Computed values

* Co3Al4 [R-3m], (10-11) surface, 6.8 Å film: PBEsol vacuum work function 4.1 eV
* rock-salt CrN [Fm-3m], Li substitutional on Cr, 1 in 16: SCAN+rVV10 (remark: not the ground state) density of states within about 0.4 eV of the Fermi energy 0.416 states/eV per atom, spin polarization around the Fermi energy 85.35 %, net spin magnetisation per cell 42.49 Bohr magnetons, maximum spin magnetic moment on a single atom 2.746 Bohr magnetons
* HgS5Zn4 [I-4], neutral vacant Hg site, 40-atom cell: r2SCAN average outward displacement of the defect's nearest neighbors -0.140 Å, greatest distance moved by any host atom 0.140 Å
* As4K2Na2PdPt [C2/m]: WC (remark: doubtful: it includes the strain energy of another functional's geometry) ΔH_mix relative to KNaPdAs2 (Cmcm) and KNaPtAs2 (Cmcm) -2.491 meV per atom
* Al2GaGeLa2 [P-6m2], (11-20)-oriented surface, 4.3 Å film: optB88-vdW vacuum work function 3.3 eV
* Co3MoSi5 [P3m1], (11-20)-oriented surface, 3.8 Å film: r2SCAN calculated band gap 0.0 eV
* Cu3InPd4Sn [Cm]: PET-MAD-S 1.6 (machine-learned potential) V/N 15 Å3/atom
* Fe9Ge [C2/m], (010) surface, 7.9 Å film: HSE06 calculated band gap 0.0 eV
* F6GaNiTl [P312], (11-20)-oriented surface, 10.4 Å film: PBEsol maximum spin magnetic moment on a single atom 1.670 Bohr magnetons
* SV2 [P4/nmm], 2D form, 2 layers: HSE06+D3(BJ) calculated band gap 0.0 eV
* Bi2Ca3O2Sr2 [P-4m2]: SCAN m_e* 0.17 m₀
* S3Y2 [Pnma], (010)-oriented surface, 5.7 Å film: r2SCAN E_surf 0.9 J m⁻²
* IrPt7 [Fm-3m]: HISS density of states within about 0.4 eV of the Fermi energy 1.099 states/eV per atom
* Ti3Nb3Ir2 [Pmm2], neutral Ir vacancy (site 1 of 2), 32-atom cell, from the pure elements: PBEsol defect formation enthalpy ΔH_f 5.2 eV
* Sn4Y3 [Cmcm]: LDA density of states within about 0.4 eV of the Fermi energy 0.412 states/eV per atom
* AgGaTe2 [R3m], (11-20)-oriented surface, 6.7 Å film: rMS-RPBEl (remark: doubtful: it includes the strain energy of another functional's geometry) E_surf 0.1 J m⁻²